{"compound": "Si4GeC3", "space_group": "P-43m", "system": "+3% biaxial strain parallel to (001), zero out-of-plane strain", "method": "PBEsol", "strain-induced change in total energy [meV atom⁻¹]": 24.06, "average of the two in-plane principal stresses (tension taken as positive) [GPa]": 10.08}
{"compound": "zinc blende GaN", "system": "ε_[111] = +0.5%, uniaxial", "method": "PBEsol", "strain-induced change in total energy [meV atom⁻¹]": 0.303, "stress along the uniaxial loading direction (positive for tension) [GPa]": 1.815}
{"compound": "Na2Bi2S3Se", "space_group": "Imm2", "system": "+0.8% uniaxial strain along [001]", "method": "PBE", "strain-induced change in total energy [meV atom⁻¹]": 0.176, "stress along the uniaxial loading direction (positive for tension) [GPa]": 0.372}
{"compound": "cristobalite-type BAsO4", "system": "(110) biaxial strain, ε = +2%", "method": "PET-MAD-S 1.6+D3(BJ) (machine-learned potential)", "strain-induced change in total energy [meV atom⁻¹]": 3.831, "average of the two in-plane principal stresses (tension taken as positive) [GPa]": 2.676}
{"compound": "Sc2InN3", "space_group": "Immm", "system": "ε_[010] = -2%, uniaxial", "method": "LDA", "remark": "doubtful: it includes the strain energy of another functional's geometry", "strain-induced change in total energy [meV atom⁻¹]": -2.757}
{"compound": "SiGe7", "space_group": "Pmm2", "system": "+1% biaxial strain in the (100) plane", "method": "PBE", "strain-induced change in total energy [meV atom⁻¹]": 1.917, "average of the two in-plane principal stresses (tension taken as positive) [GPa]": 1.320}
{"compound": "LiMg", "space_group": "P-6m2", "system": "(10-10) biaxial strain, ε = -0.75%", "method": "MEAM (force field)", "strain-induced change in total energy [meV atom⁻¹]": 0.190, "average of the two in-plane principal stresses (tension taken as positive) [GPa]": -0.203}
{"compound": "Zn2STe", "space_group": "P-4m2", "system": "-2% biaxial strain in the (001) plane", "method": "PBE", "strain-induced change in total energy [meV atom⁻¹]": 4.798, "average of the two in-plane principal stresses (tension taken as positive) [GPa]": -1.566}
{"compound": "rhombohedral Sb", "system": "ε_[11-20] = +1%, uniaxial", "method": "PBEsol", "strain-induced change in total energy [meV atom⁻¹]": 0.542, "stress along the uniaxial loading direction (positive for tension) [GPa]": 0.602}
{"compound": "LaYO3", "space_group": "P3m1", "system": "-1.5% biaxial strain parallel to (10-10), zero out-of-plane strain", "method": "PBEsol", "strain-induced change in total energy [meV atom⁻¹]": 6.367, "average of the two in-plane principal stresses (tension taken as positive) [GPa]": -4.504}
{"compound": "ordered Mg0.25Zn0.75O", "space_group": "Cm", "system": "ε_[001] = +3%, uniaxial", "method": "PW91", "strain-induced change in total energy [meV atom⁻¹]": 3.620, "stress along the uniaxial loading direction (positive for tension) [GPa]": 3.446}
{"compound": "24R-SiC", "system": "(0001) biaxial strain, ε = +1.5%", "method": "PBEsol", "strain-induced change in total energy [meV atom⁻¹]": 8.289, "average of the two in-plane principal stresses (tension taken as positive) [GPa]": 8.385}
{"compound": "ordered Ga0.5Al0.5N", "space_group": "P3m1", "system": "(0001) biaxial strain, ε = +3.6%", "method": "MACE-MPA-0+D3(BJ) (machine-learned potential)", "strain-induced change in total energy [meV atom⁻¹]": 35.88, "average of the two in-plane principal stresses (tension taken as positive) [GPa]": 13.97}
{"compound": "MnP-type PtGe", "system": "ε_[010] = +2%, uniaxial", "method": "PET-OMAD-S (machine-learned potential)", "strain-induced change in total energy [meV atom⁻¹]": 1.583, "stress along the uniaxial loading direction (positive for tension) [GPa]": 1.669}
{"compound": "VNbO4", "space_group": "Cmmm", "system": "ε_[100] = -4.5%, uniaxial", "method": "MACE-MPA-0 (machine-learned potential)", "strain-induced change in total energy [meV atom⁻¹]": 26.79, "stress along the uniaxial loading direction (positive for tension) [GPa]": -16.87}
{"compound": "In2Al2As2SbP", "space_group": "Pm", "system": "+1% biaxial strain in the (100) plane", "method": "PET-OMAD-S+D3(BJ) (machine-learned potential)", "strain-induced change in total energy [meV atom⁻¹]": 1.232, "average of the two in-plane principal stresses (tension taken as positive) [GPa]": 0.769}